DFT results

## gaseous AlEt3(CO)
PBE0-D3(BJ) results
r_min(Al–C), centre to ligand: 1.982 Å
upper end of the range of central Al to ligand C distances: 2.194 Å
IAO partial charge of the central Al atom: 0.92 e
Bader partial charge on the Al centre: 2.31 e

## rhombohedral YOF (R3̄m, rhombohedral), S at the O position, Δμ_i = 0 for all elements, relative to the elemental phases
HSE06 results
remark: not checked against measurements
formation energy in the -3 charge state with the Fermi level at the valence band maximum: 23.18 eV